Computed values

DFT-HSE06 run on amorphous SiO2, S on O's site (remark: this method missed its lab check; a learned potential made the glass; HSE06 spreads holes too much in silica) finished: standard deviation over sites of the vertical charge transition level above the VBM, charge +2 to +1 = 0.44 eV, standard deviation over sites of the vertical charge transition level above the VBM, charge +1 to 0 = 0.73 eV, standard deviation over sites of the vertical charge transition level above the VBM, charge 0 to +1 = 0.06 eV, standard deviation over sites of the vertical charge transition level above the VBM, charge -1 to 0 = 0.26 eV
DFT-HSE06 run on non-crystalline TiO₂, Bi-on-Ti substitution (remark: this method missed its lab check; a learned potential made the glass) finished: standard deviation over sites of the vertical charge transition level above the VBM, charge +1 to 0 = 0.25 eV, standard deviation over sites of the vertical charge transition level above the VBM, charge 0 to +1 = 0.27 eV, standard deviation over sites of the vertical charge transition level above the VBM, charge 0 to -1 = 0.27 eV, standard deviation over sites of the vertical charge transition level above the VBM, charge -1 to 0 = 0.22 eV